DFT results

[HSE06@PBE] BiSbTe₃ [P2₁/m], 2D sheet, number of layers: 1: IP = 5.35 eV
[DFT-LDA] ZnNiLa₂O₆(112̄0) slab [R3̄], thickness t = 8.2 Å: IP = 6.32 eV
[r2SCAN+rVV10] MnMgF₄(001) slab [C2/c], thickness t = 3.6 Å: IP = 6.46 eV
[HSE06 hybrid DFT] Al₅NP₃As(010) slab [Imm2], thickness t = 5.7 Å: IP = 5.34 eV
[HISS] Eu2O2S [P-3m1], (10-11) surface, 8.9 Å film: IP = 2.39 eV
[DFT-LDA] AuAgCl₄, 2D sheet: IP = 6.91 eV
[HSE12s] InSn₂SbTe₅ [Cmc2₁], 2D sheet, 2L: IP = 4.77 eV
[HISS] Cd3Hg2S4Te [Imm2], (100) surface, 8.5 Å film: IP = 6.08 eV
[HSE06 hybrid DFT] InScY₂N₄(110) slab [Pmm2], thickness t = 8.4 Å: IP = 3.68 eV
[DFT-LDA] TlHF₂(100) slab [I4/mcm], thickness t = 8.8 Å: IP = 7.35 eV
[HISS+SOC] SnS(001) slab [P4/nmm], thickness t = 23.0 Å: IP = 4.62 eV; vs lab value: SnS (Pnma): ionisation energy = 4.71 eV (single crystal, 300 K, XPS)
[TM] TiZnBaSe₄, film, in (100) orientation,, ~12 Å thick, indexed on the ordered crystal's axes, outermost Se replaced by Te: IP = 5.69 eV
[r2SCAN+rVV10] SnAg₂BeSe₄(100) slab [I4̄], thickness t = 5.9 Å: IP = 5.52 eV
[optB86b-vdW] Al₄InP₂As₃(100) slab [Imm2], thickness t = 8.0 Å: IP = 5.29 eV
[HSE06 hybrid DFT] InSb₃Se₆(010) slab [P2₁/m], thickness t = 4.1 Å: IP = 5.50 eV
[HSE06+D3] LaFI₂ [P6₃/mmc], 2D sheet, 4L: IP = 7.13 eV
[DFT (PBEsol)] ZnNaCsS₂(100) slab [C2/c], thickness t = 10.0 Å: IP = 4.61 eV
[r2SCAN meta-GGA] HgI₂, 2D sheet: IP = 6.72 eV
[r2SCAN meta-GGA] InSnRbCl₆(112̄0) slab [P312], thickness t = 14.1 Å: IP = 7.00 eV
[rMS-RPBEl] ZnSe(112̄0) slab [R3m], thickness t = 8.0 Å: IP = 5.76 eV; vs lab value: ZnSe (F-43m): ionisation energy = 6.76 eV
[vdW-DF2] Lu₂Si₂O₇(010) slab [P2₁/c], thickness t = 5.3 Å: IP = 6.79 eV
[r2SCAN meta-GGA] FeRuSrO₆(112̄0) slab [P312], thickness t = 7.6 Å: IP = 6.19 eV
[DFT (PBEsol)] AlGa₃As₃Sb(112̄0) slab [R3m], thickness t = 8.2 Å: IP = 4.93 eV
[r2SCAN meta-GGA] Ba₃Se₂Po(101̄0) slab [P3̄m1], thickness t = 12.3 Å: IP = 3.89 eV
[r2SCAN meta-GGA] PtS2 [Fd-3m], (001) surface, 12.5 Å film: IP = 5.71 eV
[HISS] FeBaTeO₆(112̄0) slab [P312], thickness t = 10.2 Å: IP = 8.42 eV
[DFT-LDA] Ga₅P₃As₂(100) slab [C2], thickness t = 17.5 Å: IP = 4.84 eV
[DFT (PBEsol)] RbMgSb [P4/nmm], (100) surface, 12.1 Å film: IP = 3.52 eV
[vdW-DF2] FrScSe2 [P63/mmc], (11-20) surface, 10.0 Å film: IP = 4.06 eV
[DFT (PBEsol)] HgCu₂GeSTe₃(010) slab [Cm], thickness t = 12.7 Å: IP = 5.02 eV
[r2SCAN meta-GGA] InLaO₃(112̄0) slab [P6₃/mmc], thickness t = 7.6 Å: IP = 5.31 eV
[r2SCAN meta-GGA] HfSnS4, P substituting for S (next to 1 Hf and 2 Sn) in a sheet, 12.5% P (remark: doubtful): IP = 6.67 eV